According to MACE-MPA-0 (machine-learned potential), K substituting for Sr in SrZnF4 [C2/c] (1 in 4) has an energy of substitution of 5.57 eV.
According to BEEF-vdW, a phosphorus atom occupying a selenium lattice site (P_{Se}) (site 2 of 3) in ordered PtSe1.2Te0.8 [P-1, no. 2] (1 in every 12 substituted) (remark: doubtful: it includes the strain energy of another functional's geometry) has an energy of substitution of 0.33 eV.
At the r2SCAN+SOC level, a tantalum atom occupying a niobium lattice site (Ta_{Nb}) (site 2 of 4) in Nb4MoCN4 [P3m1, no. 156] (1 in every 16 substituted) (remark: doubtful: it includes the strain energy of another functional's geometry) shows an energy of substitution of 0.01 eV.
According to GGA-PBEsol, a phosphorus atom occupying an oxygen lattice site (P_{O}) (site 1 of 3) in La438 [Fmmm, no. 69] (1 in every 16 substituted) (remark: doubtful) has an energy of substitution of 5.13 eV.
At the PET-OMat-S (machine-learned potential) level, a molybdenum atom occupying a tantalum lattice site (Mo_{Ta}) in L12 TaRh3 (1 in every 8 substituted) shows an energy of substitution of 1.61 eV.
According to PET-OMat-S (machine-learned potential), a bromine atom occupying a chlorine lattice site (Br_{Cl}) in a sheet of TaGaOCl4 (1 in every 16 substituted) has an energy of substitution of 0.51 eV.
At the MACE-MPA-0 (machine-learned potential) level, a gold atom occupying a copper lattice site (Au_{Cu}) in Sc4AgCu [P4/mmm, no. 123] (1 in every 4 substituted) shows an energy of substitution of -1.01 eV.
At the HSE level, a nitrogen atom occupying a silicon lattice site (N_{Si}) in SrSi2-type barium disilicide (1 in every 32 substituted) shows an energy of substitution of 2.12 eV.
According to MACE-MPA-0 (machine-learned potential), a boron atom occupying a gallium lattice site (B_{Ga}) (5-fold site) in Ga2GeO5 [Pnnm, no. 58] (1 in every 8 substituted) has an energy of substitution of 0.56 eV.
At the GGA-PBEsol level, Pt substituting for Cu in PdCu2In [P4/mmm] (1 in 16) shows an energy of substitution of -0.69 eV.
According to r2SCAN+SOC, an aluminum atom occupying a niobium lattice site (Al_{Nb}) in δ′-niobium nitride [P63/mmc, no. 194] (1 in every 18 substituted) has an energy of substitution of 2.08 eV.
At the r²SCAN level, a hafnium atom occupying a vanadium lattice site (Hf_{V}) in D022 VPt3 (1 in every 9 substituted) shows an energy of substitution of -1.88 eV.
At the PET-MAD-S 1.6 (machine-learned potential) level, a boron atom occupying a carbon lattice site (B_{C}) (next to 4 Si) in ordered Ge0.5SiSn0.5C [Pmm2, no. 25] (1 in every 8 substituted) shows an energy of substitution of 0.34 eV.
According to HSE, a gallium atom occupying a silicon lattice site (Ga_{Si}) in zircon-type ZrSiO4 (1 in every 6 substituted) has an energy of substitution of 7.05 eV.
At the r²SCAN level, a barium atom occupying a cesium lattice site (Ba_{Cs}) (site 2 of 2) in Cs3H2F [Immm, no. 71] (1 in every 27 substituted) (remark: doubtful) shows an energy of substitution of 0.14 eV.
According to N12, a germanium atom occupying an arsenic lattice site (Ge_{As}) (next to 3 Ga and 1 In) in In3Ga4As2Sb5 [P1, no. 1] (1 in every 4 substituted) (remark: doubtful) has an energy of substitution of 0.80 eV.
According to SOGGA, a zirconium atom occupying a tungsten lattice site (Zr_{W}) (next to 2 Mo, 1 Nb and 5 W) in NbW4Mo [C2/m, no. 12] (1 in every 24 substituted) (remark: doubtful: it includes the strain energy of another functional's geometry) has an energy of substitution of 0.36 eV.
According to r²SCAN, a tantalum atom occupying a hafnium lattice site (Ta_{Hf}) (site 2 of 4) in ordered Hf4.5Ti0.5In [P4/mmm, no. 123] (1 in every 18 substituted) has an energy of substitution of 0.47 eV.
At the GGA-PBEsol level, a nitrogen atom occupying an oxygen lattice site (N_{O}) in Fr2WOCl5 [I4mm, no. 107] (1 in every 4 substituted) (remark: doubtful: the cell isn't fully relaxed) shows an energy of substitution of 2.87 eV.
According to HSE06+D3(BJ), a tin atom occupying an indium lattice site (Sn_{In}) (4-fold site) in ordered In1.5Al0.5Se3 [Cm, no. 8] (1 in every 12 substituted) (remark: doubtful: it includes the strain energy of another functional's geometry) has an energy of substitution of 0.50 eV.
According to r²SCAN, Ga substituting for B in TaAlB [C2/c] (1 in 10) has an energy of substitution of 2.82 eV.
According to GGA-PBEsol, Sc substituting for Ba in BaY2O4 [Cmcm] (1 in 4) has an energy of substitution of 0.83 eV.
According to HSE, an antimony atom occupying a sulfur lattice site (Sb_{S}) (next to 3 Sn) in ZrSn3S4Se4 [C2/m, no. 12] (1 in every 8 substituted) has an energy of substitution of 1.07 eV.
At the r2SCAN+rVV10 level, W substituting for Mo in Tl2MoO4 [C2] (1 in 4) shows an energy of substitution of -0.57 eV.
At the GGA-PBEsol level, a zinc atom occupying a platinum lattice site (Zn_{Pt}) (site 1 of 3) in Ba2Pt4Ga3Sb [C222, no. 21] (1 in every 12 substituted) shows an energy of substitution of 1.04 eV.
At the GGA-PBEsol level, a lanthanum atom occupying a barium lattice site (La_{Ba}) in BaCuGe3 [I4mm, no. 107] (1 in every 5 substituted) (remark: doubtful) shows an energy of substitution of -0.36 eV.
According to BEEF-vdW, Zr substituting for Cu in SrCuO2 [Cmcm] (1 in 8) (remark: doubtful: it includes the strain energy of another functional's geometry) has an energy of substitution of -5.16 eV.
At the HSE level, a substitutional magnesium dopant (Mg_{V}) in vanadium [Im-3m, no. 229] (1 in every 32 substituted) (remark: doubtful: it includes the strain energy of another functional's geometry) shows an energy of substitution of 1.27 eV.
At the GGA-PBEsol level, a lead atom occupying an indium lattice site (Pb_{In}) (site 3 of 3) in In6AlP7 [C2, no. 5] (1 in every 12 substituted) (remark: doubtful: it relaxed to a cell whose proportions differ from the given one's by over 8%) shows an energy of substitution of 1.53 eV.
At the HSE level, a chromium atom occupying a germanium lattice site (Cr_{Ge}) in Zr3GeO8 [I-42m, no. 121] (1 in every 4 substituted) shows an energy of substitution of 0.02 eV.
According to MACE-MPA-0 (machine-learned potential), a nickel atom occupying a palladium lattice site (Ni_{Pd}) in RhPdAgIn [F-43m, no. 216] (1 in every 8 substituted) has an energy of substitution of 0.87 eV.
According to HSE, a chlorine atom occupying a phosphorus lattice site (Cl_{P}) in LaRhP [I41md, no. 109] (1 in every 10 substituted) (remark: doubtful: it includes the strain energy of another functional's geometry) has an energy of substitution of 0.76 eV.